Computed values

Compound	Space group	Case	Method	Result
Sc5Hf5Co2Ni7	P1, triclinic	-	r²SCAN	average volume per atom 16.3 Å^3/atom
S3O4Cl6	C2, monoclinic	-	r2SCAN+D4	crystal density 2.17 g/cm^3; decomposition energy ΔE_d (compound minus competing phases) 162 meV/atom
BiSc3Te3	P21/m	-	r²SCAN	total magnetic moment per atom 0.00 μ_B/atom
Nb9Se	P4/nmm, tetragonal	non-spin-polarized	r2SCAN+rVV10	E_f -0.19 eV/atom
Li3BiS3	R3c	-	r²SCAN	total magnetic moment per atom 0.00 μ_B/atom
Tb3ScS6	C2/m, monoclinic	-	r²SCAN	E_f -2.35 eV/atom
HfBe	Cmcm	-	GGA-PBE	bulk modulus B 116 GPa
NiCoTe2	P-3m1, trigonal	-	GGA-PBE	total magnetic moment per atom 0.00 μ_B/atom
GdSnGe	Cmcm, orthorhombic	-	r²SCAN	E_f -0.65 eV/atom
Cu2MnCl4	Cmmm, orthorhombic	-	r²SCAN	crystal density 3.78 g/cm^3; cohesive energy E_c 3.31 eV/atom
Ca3Zn5Ge	Imm2, orthorhombic	-	PBEsol, fully quasi-harmonic	full-QHA α_V/3 at 300 K (PBEsol) 23.2 ppm/K
P2BrCl7	Cm, monoclinic	-	r2SCAN+D4	E_f -0.74 eV/atom
Mn2NiRh	P4/mmm, tetragonal	-	r²SCAN	average volume per atom 13.3 Å^3/atom
LaCoAs2	P4/nmm, tetragonal	non-spin-polarized	r²SCAN	average volume per atom 19.9 Å^3/atom
K2LiYF6	Fm-3m, cubic	-	HSE	calculated electronic band gap 9.10 eV
FeIrCl6	P-31m	-	r2SCAN+U+rVV10	E_f -0.83 eV/atom